RbCl2F (Cm), (010) surface, 6.9 Å film
functional: HISS
calculated min. direct gap: 5.038 eV

monoclinic Ta$_{10}$Nb$_2$Ru$_3$ (Cm, No. 8)
functional: r²SCAN
volume: 16.9 Å³ per atom

tetragonal LaCoIn$_5$ (P4/mmm, No. 123), neutral lanthanum antisite on the indium site (12-fold site), 28-atom cell, μ$_i$ = μ$_i$(pure element)
functional: PBEsol
formation energy: 1.09 eV

rhombohedral Si$_7$C$_4$Ge$_3$ (R3, No. 146), nitrogen replacing carbon (site 2 of 2), x_N = 12.5%
functional: HLE17
calculated widest DOS gap near the Fermi level E$_F$: 1.277 eV
calculated gap between the highest occupied and lowest unoccupied levels: 0.000 eV

(100)-oriented tetragonal KNaGdTaO$_5$ surface (P4/nmm, No. 129), film 5.6 angstroms in thickness
functional: HSE06
remark: doubtful: it includes the strain energy of another functional's geometry
specific surface energy: 0.76 J/m^2

Sc4PtNi3 (R-3m)
functional: MACE-MPA-0 (machine-learned potential)
volume: 16.5 Å³ per atom

orthorhombic WMo$_2$Si$_6$ (Fmmm, No. 69)
functional: rev-vdW-DF2
density of states N(E) averaged over approximately E$_F$ ± 0.2 eV: 0.076 states/eV per atom

monoclinic Ti$_5$Mo$_3$C$_2$N$_2$ (C2, No. 5)
functional: BEEF-vdW
density of states N(E) averaged over approximately E$_F$ ± 0.4 eV: 0.686 states/eV per atom

La2Pd4ZnAl3 (C222)
functional: rev-vdW-DF2
density of states N(E) averaged over approximately E$_F$ ± 0.4 eV: 0.675 states/eV per atom

Fe$_4$Al$_3$, (001)-oriented film, around 10 Å thick, {100} surface in the parent cubic setting
functional: r²SCAN
net magnetization: 1.32 μB per atom

tetragonal Ca$_5$Se$_4$Te (I4/m, No. 87), neutral hydrogen interstitial, periodic cell with 30 atoms
functional: r²SCAN+rVV10
total magnetization of the cell: 1 Bohr magnetons
maximum local spin moment: 0.431 Bohr magnetons

Ga4GeSb2Te (I-42m), P substituting for Sb, 1 in 10
functional: LDA
remark: doubtful: it includes the strain energy of another functional's geometry
substitution energy: -0.34 eV